Simulation summary

[PBEsol] antiperovskite Sr3SnO (remark: doubtful): Hill-averaged shear modulus GH = 38.98 GPa, VRH-averaged elastic modulus E = 92.30 GPa, Poisson's ratio νH in the Hill approximation = 0.184, longitudinal wave speed cL in a polycrystal = 4.499 km s⁻¹, transverse wave speed cT in a polycrystalline solid = 2.800 km s⁻¹, elastic-constant Debye temperature TD = 308.0 K
[HSE06] La5As4S (space group I4/mmm): theoretical energy gap = 0.00 eV
[SCAN+rVV10] Ag3In2GaSe6 (space group C2), point defect V(Se)^{0} (site 3 of 6), 24-atom supercell: theoretical widest gap in the density of states around EF = 0.823 eV, theoretical energy gap between occupied and unoccupied states = 0.823 eV
[HSE06] Sc3AlO6 (space group C2/m), point defect Al(Sc)^{0} (6-fold site), 40-atom supercell: theoretical widest gap in the density of states around EF = 5.006 eV, theoretical energy gap between occupied and unoccupied states = 5.006 eV
[r²SCAN] FePd3Cu(010) (space group Cmcm), film thickness 8.9 Å: net magnetization = 0.88 μB per atom
[r²SCAN0] BaSnO2 (space group Pmmn): theoretical energy gap = 3.04 eV
[WC] ScPtGe (space group Pnma), (001) surface, 14.8 Å film (remark: doubtful): D(E) averaged from about 0.2 eV below to about 0.2 eV above EF = 0.499 states/eV per atom
[LDA] MnSbSe2Br(001) (space group Pnma), film thickness 12.7 Å (remark: not the ground state): net magnetization = 1.00 μB per atom